Co3Ni2AgIn2 (R3m) was studied in r2SCAN, where its E_form equals 0.21 eV atom⁻¹. Within PBEsol, Ba2GaFe3O8 (P3) (remark: not the ground state) is found to have an E_form of -1.80 eV atom⁻¹. WCr3P6Sb2 (Cm) was studied in PBEsol, where its E_form equals -0.27 eV atom⁻¹. ordered Mg0.5Zn0.5In2Se4 (R3m) was studied in PET-OMat-S (machine-learned potential), where its E_form equals -0.60 eV atom⁻¹. Within LDA, BaCaPd2Si2 (P4mm) (remark: doubtful: it includes the strain energy of another functional's geometry) is found to have an E_form of -0.67 eV atom⁻¹. Within LAK, Hf2Ni4ZnGa (P-3m1) (remark: doubtful: it includes the strain energy of another functional's geometry) is found to have an E_form of -0.42 eV atom⁻¹. Within PBEsol, MoNbCN (P4/mmm) is found to have an E_form of -0.49 eV atom⁻¹. GaAl4BP6 (Cm) was studied in PBEsol, where its E_form equals -0.41 eV atom⁻¹. Within optB86b-vdW, V3Se2Te4 (P-6m2) (remark: doubtful: it includes the strain energy of another functional's geometry) is found to have an E_form of -0.40 eV atom⁻¹. Within PBEsol, Sr3Pb2O7 (I4/mmm) is found to have an E_form of -1.91 eV atom⁻¹. Within LDA, AuZn2Sn (P4/mmm) (remark: doubtful: it includes the strain energy of another functional's geometry) is found to have an E_form of 0.01 eV atom⁻¹. Within r2SCAN, Cu2AuInTiSe4 (P-42m) is found to have an E_form of -0.50 eV atom⁻¹. magnesium orthostannate (Cmc21) was studied in SevenNet-0 (machine-learned potential), where its E_form equals -2.23 eV atom⁻¹. Within SCAN, Y2Ru3Au (R-3m) (remark: doubtful: it includes the strain energy of another functional's geometry) is found to have an E_form of -0.47 eV atom⁻¹. Within optB86b-vdW, VWAs2 (Pmc21) (remark: doubtful: it includes the strain energy of another functional's geometry) is found to have an E_form of -0.25 eV atom⁻¹. Within r2SCAN, CaIrGa6 (P4/mmm) is found to have an E_form of -0.45 eV atom⁻¹.